When Ag at the Σ13 (510)[001] symmetric tilt grain boundary in fcc Cu (substituting for Cu, 3.07 solute atoms per nm²) is calculated with r2SCAN meta-GGA, the minimum Ag-Cu internuclear distance is 2.65 angstrom, the Ag solute Bader net charge is -0.03 e and the extra boundary-normal displacement of the grains compared with the clean boundary (positive = expansion) is 0.09 angstrom.
We ran RPBE on r²SCAN geometries on Ru replacing Au at the peak of the γ-surface path for a 1/6[11-2] displacement on (111) in cubic gold (Au) (#225) (remark: not checked against measurements) and found that its segregation energy at the site closest to the fault plane (negative = bound) is 0.115 eV and its segregation energy at the lowest-energy site near the fault (negative = bound) is 0.009 eV.
We ran detailed balance with unit sticking on rev-vdW-DF2 on MoF5 on Mo(110) (remark: this method missed its lab check on binding energies; some starts fell apart, so it may be short-lived) and found that its log10(k_d/s⁻¹) for desorption at 200 °C is -23.3, its log10(k_d/s⁻¹) for desorption at 300 °C is -16.0 and its log10(k_d/s⁻¹) for desorption at 400 °C is -11.0.
When the vacancy–boron complex (VC–BC) in 4H-silicon carbide (#186) (4H polytype, charge -1, on the C site with 4 Si at 1.89 Å, atom: Si with 2 C at 1.89 Å and 1 B at 1.99 Å, 1.8 Å from the defect) is calculated with PBEsol ΔSCF on r²SCAN geometries (remark: such values missed their lab check; the frozen core may make Si's shifts 10 to 20% too large), the ΔE_B(Si 2p) relative to the same site in the perfect lattice is -1.29 eV and the Si 2p BE shift referenced to the mean over Si sites in the pristine host is -1.27 eV.
When the reactant complex of the gas-phase oxidative addition Ru(tmm)(CO)2 + Si2H6 → Ru(SiH3)2(tmm)(CO)2 (singlet; tmm: trimethylenemethane) is calculated with ωB97X-D3(BJ), the molar entropy at 298 K and 1 bar referenced to the isolated reactants is -165.1 J/(mol K), the Ru–H distance for the extra bond between the two reactants is 1.67 angstrom, the Ru-H Mayer bond order (extra bond between the reactants) is 0.44 and the Hirshfeld partial charge summed over the first reactant's atoms is 0.10 e.
When Si3H8* -> SiH3SiH2SiH2* + H* on PtSi(011) with Si termination, in the b < a < c setting is calculated with rev-vdW-DF2, the transition-state Si–H bond length for the bond being broken is 1.73 angstrom, the magnitude of the TS imaginary frequency with the slab atoms held fixed is 273 1/cm, the net QTAIM charge on the adsorbate in the transition state is -0.21 e and the zero-point energy correction to the forward activation energy is -0.04 eV.
When the reaction O-BCl2* + NH3 → O-BCl(NH2)* + HCl (co-reactant's ligand exchange; following O-H* + BCl3 → O-BCl2* + HCl; the grafted B is bonded to one O of the surface) on silanol-terminated SiO2(101) in the α-cristobalite structure, α_OH = 4.9 OH/nm² (single silanols only) (in-plane supercell area 1.63 nm²) is calculated with ωB97M-V//r²SCAN+rVV10 with a CCSD(T) cluster correction (remark: r2SCAN+rVV10 missed its lab check on barriers), the activation barrier relative to the adsorbed state is 1.09 eV and the apparent barrier referenced to separated reactants is -0.41 eV.
We ran HSE06 hybrid DFT on interstitial hydrogen (H(i)) in cubic magnesium oxide (MgO) (#225) (remark: the host's gap may be too narrow) and found that its (+1/−1) defect level above the top of the valence band is 4.84 eV and its (+1/−1) defect level below the bottom of the conduction band is 1.70 eV.
When B-doped wurtzite AlN with B on 8.33% of cation sites ((0001) film, biaxial strain ε = -3%, one quasi-random cation arrangement in an Al44B4N48 cell) is calculated with DFT (PBEsol) (remark: the same calculation in r2SCAN+rVV10 missed its lab check), the electronic dielectric constant in the basal plane is 4.55 and the electronic contribution-only relative permittivity ε_∞,33, 3 ∥ c is 4.87.
When a vacuum-separated HfO2 (-111) slab containing 4 cation layers and constructed from the monoclinic structure (space group P21/c) (no adsorbates) is calculated with one-shot HSE06 on r²SCAN+rVV10 orbitals and geometries (remark: not checked against measurements; the k-mesh can miss a band edge), the E_vac − E_VBM averaged over both surfaces is 7.59 eV, the electron affinity E_vac − E_C (avg. of both sides) is 2.09 eV and the computed E_gap (counting any surface states) is 5.50 eV.
When a Cl atom (bonded to Hf; accepting an H bond from N, accepting an H bond from O; one of 4 alike) of intact adsorbed HfCl4 on (0001) face of beta-Si3N4 bearing 6.0 OH and 6.0 NH species per square nanometre (adsorbate coverage of 0.67 per nm²) is calculated with r²SCAN on r²SCAN+rVV10 geometries (remark: the surface is metastable, as it has a lower form; a bond of the surface opens), the Bader effective charge of chlorine in the ground state is -0.68 e, the Bader charge on Cl in the core-hole state, including the charge of the hole is 0.05 e, the core-hole-induced increase in the adsorbate's Bader electron count (overestimates CT) is 0.13 and the full span of initial-state Cl 2p3/2 XPS shifts within the set of like atoms (highest − lowest) is 0.13 eV.
We ran rev-vdW-DF2 on SiO adsorbed on the O-precovered (14.5 nm⁻²), Si-terminated (112) surface of tetragonal MoSi2 (slab cell with a surface area of 1.24 nm²) (remark: the surface itself rearranges; the layer rearranges into a higher form than its reference, and a lower one may exist; the layer has a lower arrangement that the search missed; may include a further rebuilding of the surface) and found that its adsorbate net charge from Bader charge analysis is -0.89 e, its work-function difference between the surface with and without the adsorbate is -0.03 eV and its highest-frequency harmonic mode of the adsorbate is 765 1/cm.